Ag2La4N (C2/m) | DFT (r2SCAN) | elastic constant C11: 62.7 GPa | elastic constant C12: 44.6 GPa | elastic constant C13: 46.0 GPa | elastic constant C22: 68.7 GPa | elastic constant C23: 44.5 GPa | elastic constant C33: 88.7 GPa
Ca2MoO6Sc (C2/m) | r2SCAN+U | elastic constant C44: 73.5 GPa | elastic constant C55: 108 GPa | elastic constant C66: 73.9 GPa | elastic constant C15: -2.2 GPa | elastic constant C25: -22.7 GPa | elastic constant C35: -13.5 GPa
B4BiH3O9 (P-1) | r2SCAN+rVV10 | elastic constant C45: -1.3 GPa | elastic constant C46: -8.0 GPa | elastic constant C56: 19.9 GPa
Au4InMgSc2 (R-3m) | DFT (r2SCAN) | elastic constant C11: 170 GPa | elastic constant C12: 90.5 GPa | elastic constant C13: 73.7 GPa | elastic constant C33: 174 GPa | elastic constant C44: 29.4 GPa | elastic constant C14: -16.7 GPa
Au3Y3Zn8 (C2/m) | DFT (r2SCAN) | elastic constant C44: 40.8 GPa | elastic constant C55: 30.3 GPa | elastic constant C66: 36.3 GPa | elastic constant C15: 1.7 GPa | elastic constant C25: -18.1 GPa | elastic constant C35: 11.7 GPa
MnGaAl (P42/mmc) | DFT (r2SCAN) | elastic constant C11: 212 GPa | elastic constant C12: -12.4 GPa | elastic constant C13: 40.7 GPa | elastic constant C33: 293 GPa | elastic constant C44: 70.4 GPa | elastic constant C66: 28.3 GPa
ClH2LuO2 (Pnma) | r2SCAN+rVV10 | elastic constant C11: 98.3 GPa | elastic constant C12: 41.8 GPa | elastic constant C13: 21.7 GPa | elastic constant C22: 166 GPa | elastic constant C23: 55.9 GPa | elastic constant C33: 116 GPa
LaSc4 (I4/m) | DFT (r2SCAN) | elastic constant C16: -20.4 GPa
CNb3S3 (P2_1/m) | DFT (r2SCAN) | elastic constant C46: -1.6 GPa
Hf2ZnZr (P4mm) | DFT (r2SCAN) | elastic constant C11: 179 GPa | elastic constant C12: 54.3 GPa | elastic constant C13: 95.3 GPa | elastic constant C33: 133 GPa | elastic constant C44: 84.6 GPa | elastic constant C66: 43.8 GPa
Ti3ZnC (Pm-3m) | DFT (r2SCAN) | elastic constant C11: 362 GPa | elastic constant C12: 59.2 GPa | elastic constant C44: 98.5 GPa
V5Mo2 (C2/m) | DFT (r2SCAN) | elastic constant C44: 43.4 GPa | elastic constant C55: 49.2 GPa | elastic constant C66: 79.8 GPa | elastic constant C15: -13.7 GPa | elastic constant C25: -9.7 GPa | elastic constant C35: 25.8 GPa